Calculated properties

monoclinic La$_{6}$IrPt$_{2}$Br$_{3}$ [C2/m] / r²SCAN+rVV10 / mean ε2 over 800–2500 nm (interband only, no Drude term): 17
Ca3RhZn8 [R3m] / r²SCAN / mean ε2 over 800–2500 nm (interband only, no Drude term): 55
tetragonal Sc$_{2}$MgCBi [P4/mmm] / r²SCAN / mean ε2 over 800–2500 nm (interband only, no Drude term): 14
La2Ir2Ge [C2/c] / r²SCAN / mean ε2 over 800–2500 nm (interband only, no Drude term): 34
tetragonal HfTiCu [P4/mmm] / r²SCAN / mean ε2 over 800–2500 nm (interband only, no Drude term): 40
orthorhombic WMoNi$_{6}$ [Pmm2] / r²SCAN / mean ε2 over 800–2500 nm (interband only, no Drude term): 39
tetragonal VGeSb [P4/nmm] / r²SCAN / mean ε2 over 800–2500 nm (interband only, no Drude term): 16
monoclinic LaPtCuSn$_{2}$ [P2$_{1}$/m] / r²SCAN / mean ε2 over 800–2500 nm (interband only, no Drude term): 20
orthorhombic Sc$_{4}$Ga$_{3}$Sn [Pmm2] / r²SCAN / mean ε2 over 800–2500 nm (interband only, no Drude term): 24
Hf2WIn [P4/mmm] / r²SCAN / mean ε2 over 800–2500 nm (interband only, no Drude term): 19
tetragonal Ti$_{3}$Mn$_{2}$Al [P4/mmm] / r²SCAN / mean ε2 over 800–2500 nm (interband only, no Drude term): 26
Zr6CuC4 [Cmcm] / r²SCAN / mean ε2 over 800–2500 nm (interband only, no Drude term): 31
trigonal IrPdPt [P3m1] / r²SCAN / mean ε2 over 800–2500 nm (interband only, no Drude term): 87
orthorhombic Zr$_{3}$Rh$_{2}$Si$_{3}$ [Cmcm] / r²SCAN / mean ε2 over 800–2500 nm (interband only, no Drude term): 25
orthorhombic Ti$_{3}$Nb$_{3}$Ge$_{4}$ [Amm2] / r²SCAN / mean ε2 over 800–2500 nm (interband only, no Drude term): 40
tetragonal YMnSi [P4/nmm] / r²SCAN / mean ε2 over 800–2500 nm (interband only, no Drude term): 23